[harmonic transition-state theory on r²SCAN+rVV10//rev-vdW-DF2] bond scission of adsorbed CH₂C(CH)CH₂ that gives CH₂C(C)CH₂* and H* on molybdenum (111) (remark: the same calculation in rev-vdW-DF2 missed its lab check on barriers): log₁₀ of the forward rate constant k_f (s⁻¹) at 200 °C = 10.9, log₁₀ of the forward rate constant k_f (s⁻¹) at 300 °C = 11.3, log₁₀ of the forward rate constant k_f (s⁻¹) at 400 °C = 11.6, log10 of the backward rate constant in site⁻¹ s⁻¹ at 300 °C and unit coverages = 5.2
[harmonic transition-state theory on rev-vdW-DF2] reaction CH2NH2* → CH2* + NH2* on Si/Ti-terminated C54-TiSi2(131) (axes a < b < c) (remark: this method missed its lab check on barriers): log₁₀ of the forward rate constant k_f (s⁻¹) at 200 °C = 5.3, log₁₀ of the forward rate constant k_f (s⁻¹) at 300 °C = 6.7, log₁₀ of the forward rate constant k_f (s⁻¹) at 400 °C = 7.7, log10 of the backward rate constant in site⁻¹ s⁻¹ at 300 °C and unit coverages = -1.0
[harmonic transition-state theory on optB88-vdW//rev-vdW-DF2] the reaction Si2H6* + Br* → SiH3SiH2* + HBr* on Si-terminated hexagonal MoSi2(10-11) (remark: the same calculation in rev-vdW-DF2 missed its lab check on barriers; the surface itself rearranges): log10(k_f/s⁻¹) at 200 °C, per site at unit coverages = -5.4, log10(k_f/s⁻¹) at 300 °C, per site at unit coverages = -2.3, log10(k_f/s⁻¹) at 400 °C, per site at unit coverages = -0.2
[harmonic transition-state theory on r²SCAN+rVV10//rev-vdW-DF2] surface dissociation step H₂O₂(ad) → 2 OH(ad) on rhodium(111) (remark: the same calculation in rev-vdW-DF2 missed its lab check on barriers; the saddle is mainly another motion than the bond's breaking; the slab's lower magnetic state isn't used): log₁₀ of the forward rate constant k_f (s⁻¹) at 200 °C = 12.0, log₁₀ of the forward rate constant k_f (s⁻¹) at 300 °C = 12.0, log₁₀ of the forward rate constant k_f (s⁻¹) at 400 °C = 12.1, log10 of the backward rate constant in site⁻¹ s⁻¹ at 300 °C and unit coverages = -15.2, log₁₀ of the surface reaction probability per collision from the gas phase at 300 °C = 0.0